crystal, space group, theory, max. long-lived d moment (PM state) [μB], largest instantaneous d-electron local moment [μB]
NaLiNb2S4, P-3m1, PBEsol+DMFT, 0.000, 1.653